{"formula": "clean NiAl(110) surface", "case": "recoil ejection of Al from the surface, kick along the outward normal to the Al atom, which has 6 Al-Ni and 4 Al-Al bonds to the surface and is outermost, 0.92 nm² cell at 0 K, one trajectory after a recoil of 6.623 eV", "xc": "r²SCAN molecular dynamics", "magnetic moment within the Al's atomic spheres (at 7.91 fs) [μB]": 0.00, "magnetic moment within the Al's atomic spheres (at 16.28 fs) [μB]": 0.00, "magnetic moment within the Al's atomic spheres (at 23.92 fs) [μB]": 0.00, "magnetic moment within the Al's atomic spheres (at 34.25 fs) [μB]": 0.00, "magnetic moment within the Al's atomic spheres (at 46.12 fs) [μB]": 0.00, "magnetic moment within the Al's atomic spheres (at 57.36 fs) [μB]": 0.00}
{"formula": "clean Al(100) surface", "case": "recoil ejection of Al from the surface, kick 25° from the outward normal at a random open azimuth to the Al atom, which has 8 Al-Al bonds to the surface and is outermost, 1.27 nm² cell at 0 K, one trajectory after a recoil of 5.666 eV", "xc": "r²SCAN molecular dynamics", "magnetic moment within the Al's atomic spheres (at 77.48 fs) [μB]": 0.00, "magnetic moment within the Al's atomic spheres (at 95.29 fs) [μB]": 0.00, "magnetic moment within the Al's atomic spheres (at 117.26 fs) [μB]": 0.09, "magnetic moment within the Al's atomic spheres (at 145.65 fs) [μB]": 0.10}